Relaxed structures from a DFT study of Si on Al's site next to Zn on Al's site in AlN (P63mc)

They can include metastable forms, forms that only their symmetry keeps from distorting, and reference structures, such as a clean host or a free molecule. Many lattices were held, and may come from another functional. Learned potentials proposed many of the starting structures, and made any amorphous part.

A supercell with the defect (34 Al, 36 N, 1 Si and 1 Zn atoms), relaxed in r2SCAN:
72
Lattice="-7.7678 -2.6908 -4.9789 7.7678 2.6908 -4.9789 4.6607 -8.0725 4.9789" pbc="T T T"
N -1.554 -0.907 -8.062
N 1.552 -0.898 -8.055
Al -0.006 -1.793 -7.457
N -1.549 -4.483 -5.571
N 1.559 -4.465 -5.57
N 4.635 -4.478 -5.587
N -3.113 -1.81 -5.566
N 0.009 -1.807 -5.562
N 3.113 -1.795 -5.586
N 4.662 0.896 -5.569
Al 1.549 -6.275 -4.998
Al 4.665 -6.279 -4.983
Al -3.084 -3.586 -4.967
Al 0.008 -3.587 -4.972
Al 3.103 -3.583 -4.98
Al -1.549 -0.894 -4.983
Al 1.552 -0.892 -4.982
Al 4.67 -0.896 -4.981
Al 6.213 1.794 -4.974
N -1.566 -6.271 -3.088
N 1.551 -6.268 -3.083
N 4.667 -6.264 -3.082
N 7.768 -6.281 -3.077
N -3.102 -3.588 -3.076
N 0.004 -3.593 -3.071
N 3.112 -3.582 -3.096
N 6.203 -3.591 -3.067
N -1.55 -0.899 -3.078
N 1.564 -0.903 -3.073
N 4.658 -0.903 -3.074
N 7.771 -0.894 -3.08
Al -3.097 -7.184 -2.499
Al -0.003 -7.177 -2.484
Al 3.107 -7.179 -2.488
Al 6.213 -7.167 -2.487
Al -4.659 -4.467 -2.499
Al -1.546 -4.487 -2.481
Al 1.568 -4.479 -2.49
Al 4.647 -4.479 -2.505
Al 7.767 -4.486 -2.479
Al -3.106 -1.785 -2.49
Al -0.002 -1.795 -2.488
Al 3.111 -1.806 -2.501
Al 6.219 -1.796 -2.493
Al 9.307 -1.807 -2.488
Al 4.66 0.898 -2.488
N -1.55 -9.896 -0.588
N -0.095 -7.223 -0.627
N 3.198 -7.232 -0.633
N 6.218 -7.161 -0.587
N -1.533 -4.484 -0.582
N 7.734 -4.489 -0.572
N 10.883 -4.491 -0.569
N 4.563 -4.426 -0.558
N 1.649 -4.315 -0.594
N 3.126 -1.879 -0.553
N -0.005 -1.787 -0.591
Al -0.004 -8.963 -0.002
Al -1.556 -6.289 -0.002
Zn 1.557 -6.297 0.027
Al 4.641 -6.297 0.006
Al 7.77 -6.279 0.006
Al 0.016 -3.572 0.005
Si 3.098 -3.576 0.003
Al 6.207 -3.572 0.01
Al 1.538 -0.908 0.009
N 3.106 -3.581 1.792
N 4.663 -6.279 1.903
N 7.771 -6.285 1.896
N 1.553 -6.279 2.042
Al 3.101 -7.178 2.506
Al 6.221 -7.176 2.492

A supercell with the defect (34 Al, 36 N, 1 Si and 1 Zn atoms), relaxed in HSE06:
72
Lattice="-7.7678 -2.6908 -4.9789 7.7678 2.6908 -4.9789 4.6607 -8.0725 4.9789" pbc="T T T"
N -1.554 -0.908 -8.061
N 1.553 -0.898 -8.055
Al -0.006 -1.794 -7.457
N -1.549 -4.483 -5.571
N 1.559 -4.465 -5.569
N 4.634 -4.478 -5.588
N -3.113 -1.81 -5.565
N 0.01 -1.808 -5.561
N 3.113 -1.795 -5.586
N 4.662 0.896 -5.569
Al 1.549 -6.275 -4.998
Al 4.664 -6.279 -4.983
Al -3.083 -3.586 -4.967
Al 0.008 -3.588 -4.972
Al 3.103 -3.583 -4.98
Al -1.548 -0.895 -4.984
Al 1.553 -0.892 -4.983
Al 4.67 -0.896 -4.981
Al 6.213 1.794 -4.974
N -1.567 -6.271 -3.088
N 1.551 -6.268 -3.082
N 4.667 -6.264 -3.082
N 7.768 -6.281 -3.076
N -3.101 -3.588 -3.076
N 0.004 -3.593 -3.07
N 3.112 -3.581 -3.095
N 6.202 -3.591 -3.067
N -1.549 -0.899 -3.078
N 1.564 -0.904 -3.072
N 4.658 -0.903 -3.073
N 7.771 -0.894 -3.08
Al -3.098 -7.184 -2.5
Al -0.004 -7.177 -2.484
Al 3.108 -7.179 -2.489
Al 6.214 -7.167 -2.487
Al -4.658 -4.467 -2.5
Al -1.546 -4.487 -2.481
Al 1.569 -4.478 -2.491
Al 4.646 -4.478 -2.505
Al 7.768 -4.486 -2.478
Al -3.105 -1.785 -2.49
Al -0.001 -1.795 -2.489
Al 3.111 -1.806 -2.5
Al 6.219 -1.796 -2.494
Al 9.308 -1.807 -2.488
Al 4.66 0.898 -2.488
N -1.551 -9.897 -0.587
N -0.098 -7.224 -0.627
N 3.2 -7.234 -0.633
N 6.219 -7.161 -0.587
N -1.533 -4.484 -0.581
N 7.733 -4.489 -0.571
N 10.882 -4.491 -0.568
N 4.56 -4.425 -0.556
N 1.65 -4.313 -0.593
N 3.127 -1.88 -0.552
N -0.005 -1.787 -0.591
Al -0.006 -8.963 -0.002
Al -1.557 -6.29 -0.003
Zn 1.557 -6.297 0.025
Al 4.641 -6.297 0.005
Al 7.77 -6.279 0.006
Al 0.016 -3.57 0.005
Si 3.099 -3.574 0.002
Al 6.206 -3.571 0.009
Al 1.537 -0.908 0.009
N 3.106 -3.581 1.789
N 4.663 -6.279 1.903
N 7.771 -6.285 1.896
N 1.553 -6.279 2.044
Al 3.101 -7.178 2.507
Al 6.221 -7.177 2.492

A supercell with the defect (34 Al, 36 N, 1 Si and 1 Zn atoms), relaxed in PBEsol:
72
Lattice="-7.7678 -2.6908 -4.9789 7.7678 2.6908 -4.9789 4.6607 -8.0725 4.9789" pbc="T T T"
N -1.555 -0.906 -8.061
N 1.552 -0.899 -8.054
Al -0.006 -1.793 -7.457
N -1.549 -4.483 -5.571
N 1.56 -4.464 -5.571
N 4.637 -4.478 -5.585
N -3.114 -1.81 -5.565
N 0.008 -1.805 -5.56
N 3.112 -1.795 -5.584
N 4.662 0.895 -5.569
Al 1.549 -6.275 -5.003
Al 4.666 -6.279 -4.984
Al -3.085 -3.587 -4.968
Al 0.008 -3.587 -4.972
Al 3.103 -3.583 -4.977
Al -1.552 -0.893 -4.984
Al 1.552 -0.891 -4.982
Al 4.67 -0.896 -4.981
Al 6.213 1.794 -4.975
N -1.565 -6.272 -3.087
N 1.551 -6.269 -3.089
N 4.666 -6.265 -3.081
N 7.767 -6.281 -3.077
N -3.102 -3.589 -3.075
N 0.005 -3.594 -3.069
N 3.111 -3.583 -3.092
N 6.203 -3.591 -3.067
N -1.549 -0.9 -3.078
N 1.564 -0.902 -3.072
N 4.657 -0.902 -3.072
N 7.771 -0.893 -3.08
Al -3.098 -7.183 -2.498
Al -0.001 -7.175 -2.485
Al 3.104 -7.177 -2.49
Al 6.213 -7.168 -2.488
Al -4.659 -4.469 -2.498
Al -1.547 -4.487 -2.481
Al 1.567 -4.483 -2.489
Al 4.647 -4.48 -2.504
Al 7.767 -4.486 -2.482
Al -3.106 -1.786 -2.49
Al -0.001 -1.795 -2.49
Al 3.111 -1.806 -2.499
Al 6.219 -1.795 -2.494
Al 9.309 -1.805 -2.49
Al 4.66 0.899 -2.488
N -1.549 -9.894 -0.587
N -0.086 -7.216 -0.623
N 3.188 -7.226 -0.63
N 6.216 -7.16 -0.586
N -1.534 -4.484 -0.581
N 7.734 -4.489 -0.575
N 10.884 -4.491 -0.571
N 4.564 -4.428 -0.557
N 1.647 -4.327 -0.59
N 3.125 -1.88 -0.552
N -0.004 -1.789 -0.591
Al -0.003 -8.961 -0.002
Al -1.555 -6.288 -0.001
Zn 1.557 -6.295 0.031
Al 4.639 -6.295 0.005
Al 7.77 -6.279 0.005
Al 0.016 -3.575 0.005
Si 3.099 -3.578 0.003
Al 6.207 -3.573 0.008
Al 1.539 -0.909 0.008
N 3.107 -3.581 1.793
N 4.663 -6.279 1.903
N 7.771 -6.283 1.897
N 1.553 -6.279 2.036
Al 3.103 -7.179 2.503
Al 6.221 -7.175 2.492

A supercell with the defect (34 Al, 36 N, 1 Si and 1 Zn atoms), relaxed in RPBE:
72
Lattice="-7.7678 -2.6908 -4.9789 7.7678 2.6908 -4.9789 4.6607 -8.0725 4.9789" pbc="T T T"
N -1.554 -0.907 -8.062
N 1.552 -0.899 -8.054
Al -0.006 -1.793 -7.457
N -1.548 -4.483 -5.571
N 1.56 -4.463 -5.569
N 4.634 -4.478 -5.586
N -3.114 -1.809 -5.565
N 0.009 -1.807 -5.56
N 3.113 -1.794 -5.584
N 4.662 0.895 -5.569
Al 1.549 -6.275 -5.004
Al 4.666 -6.279 -4.984
Al -3.084 -3.586 -4.968
Al 0.007 -3.588 -4.972
Al 3.103 -3.582 -4.978
Al -1.55 -0.894 -4.984
Al 1.552 -0.891 -4.983
Al 4.67 -0.896 -4.981
Al 6.213 1.794 -4.975
N -1.567 -6.271 -3.088
N 1.551 -6.269 -3.087
N 4.667 -6.264 -3.082
N 7.768 -6.281 -3.077
N -3.102 -3.588 -3.075
N 0.004 -3.594 -3.069
N 3.111 -3.582 -3.093
N 6.203 -3.591 -3.066
N -1.549 -0.899 -3.078
N 1.564 -0.903 -3.072
N 4.658 -0.902 -3.072
N 7.771 -0.893 -3.08
Al -3.098 -7.183 -2.498
Al -0.003 -7.176 -2.488
Al 3.106 -7.178 -2.492
Al 6.213 -7.168 -2.488
Al -4.659 -4.468 -2.498
Al -1.547 -4.487 -2.48
Al 1.568 -4.481 -2.492
Al 4.647 -4.479 -2.504
Al 7.766 -4.487 -2.48
Al -3.105 -1.785 -2.491
Al -0.001 -1.795 -2.49
Al 3.111 -1.806 -2.499
Al 6.219 -1.795 -2.494
Al 9.309 -1.804 -2.488
Al 4.66 0.898 -2.488
N -1.549 -9.896 -0.587
N -0.097 -7.223 -0.628
N 3.198 -7.232 -0.635
N 6.218 -7.16 -0.586
N -1.534 -4.484 -0.58
N 7.733 -4.489 -0.572
N 10.884 -4.491 -0.568
N 4.564 -4.428 -0.557
N 1.647 -4.317 -0.594
N 3.127 -1.876 -0.552
N -0.005 -1.788 -0.591
Al -0.004 -8.963 -0.002
Al -1.558 -6.289 -0.001
Zn 1.556 -6.296 0.029
Al 4.642 -6.295 0.005
Al 7.771 -6.28 0.005
Al 0.015 -3.573 0.004
Si 3.099 -3.575 0.003
Al 6.206 -3.572 0.008
Al 1.538 -0.909 0.008
N 3.107 -3.581 1.795
N 4.663 -6.279 1.904
N 7.772 -6.285 1.896
N 1.553 -6.279 2.048
Al 3.104 -7.179 2.506
Al 6.221 -7.176 2.492
